Computed values

Crystal; Symmetry; Theory; Energy of mixing from CdZn2STe2 and CdZn2SSe2 in the P3m1 structure [meV/atom]
Cd₂Zn₄S₂TeSe₃; Cm; HSE06; 5.138